We ran r2SCAN on the Σ17 [001] symmetric tilt grain boundary on the (530) plane of diamond-type C (remark: not checked against measurements) and found that its grain boundary energy per unit area is 3.875 J m⁻² and its grain boundary expansion (excess volume per unit area) is 0.09 Å. When Ga-substitutional Sn in freestanding ML GaS is calculated with rev-vdW-DF2 (remark: such values missed their lab check), the (0/+1) charge transition level above the VBM is 1.49 eV, the (0/+1) charge transition level below the CBM is 0.94 eV, the ε(+1/0) vs. vacuum is -4.96 eV, the (−1/0) charge transition level above the VBM is 2.01 eV, the (−1/0) charge transition level below the CBM is 0.42 eV and the ε(0/-1) vs. vacuum is -4.44 eV. We ran ωB97M-V//PBE0-D3(BJ) on the gas-phase reaction B(OEt)3 → B(OH)(OEt)2 + C2H4 (remark: not checked against measurements) and found that its ΔH_298K for the reaction is 58.8 kJ/mol, its reaction Gibbs free energy at 298 K and 1 bar is 8 kJ/mol, its reaction Gibbs free energy at 500 K and 1 bar is -29 kJ/mol and its reaction Gibbs free energy at 700 K and 1 bar is -65 kJ/mol. When an O atom (neighbours Ga at 1.90 Å (which has 5 O), Zn at 1.91 Å (5 O), In at 2.08 Å (5 O); 2.57 Å from the defect) at an O vacancy (charge +2; the missing O was bonded to 3 In and 1 Zn; nearest metals In at 2.4 Å, In at 2.5 Å, In at 2.6 Å, Zn at 2.8 Å and In at 3.5 Å) in amorphous In-Ga-Zn oxide (In:Ga:Zn = 3:1:2) is calculated with r²SCAN with a full core hole (remark: such values missed their lab check; a learned potential made the glass), the O K-edge onset energy relative to that of the same atom in the defect-free cell is -0.50 eV and the centre-of-gravity shift of the O K-edge absorption spectrum with respect to the same atom in the defect-free cell is -0.28 eV.